Computed values

Within DFT-r2SCAN, NiCo3Hf2 (R-3m) is found to have a crystallographic density Dx of 12.01 g/cm^3, a cohesive energy per atom of 5.58 eV/atom and a DOS(EF) of 0.70 per eV per atom. Within DFT-r2SCAN, Cu3Zn2Ga (P3m1) is found to have a current spin polarization (I_maj − I_min)/(I_maj + I_min) of 0.00 %, a ħω_p (minimum over directions) of 4.00 eV, an ωp (maximum over directions) of 4.53 eV, a resistivity–mean free path product of 27.5 10⁻¹⁶ Ω m², a resistivity times electron mean free path along the axis where the product is smallest of 23.1 10⁻¹⁶ Ω m² and a worst-axis ρλ product of 30.4 10⁻¹⁶ Ω m². The (332) surface of tetragonal Mo2B (I4/mcm) was studied in DFT-r2SCAN, where its workfunction equals 4.50 eV. Zn5CdTl4Te8 (C2) was studied in DFT-r2SCAN, where its volume equals 30.1 Å^3/atom. ZnNa4O3 (Cc) was studied in DD-r2SCANH with spin-orbit coupling, where its calculated band gap equals 4.38 eV. Within isotropic Eliashberg theory in r2SCAN, Th3BiTe2 (P-3m1) is found to have a r2SCAN-based critical temperature within the isotropic Migdal–Eliashberg formalism of 0.0 K. Within Boltzmann equation in PET-MAD, on a structure that the potential relaxed and DFT didn't, CoLaO3 (R-3c) (temperature: 300, grain: 20) is found to have a κl,avg (grain size 20 nm, 300 K, MLIP-BTE) of 1.73 W/mK. Within DFT-r2SCAN, Sr2AlGeO6 (Fm-3m) is found to have a crystallographic density Dx of 5.60 g/cm^3, an energy relative to competing phases of 99 meV/atom, a cohesive energy per atom of 5.48 eV/atom and a DOS(EF) of 0.40 per eV per atom.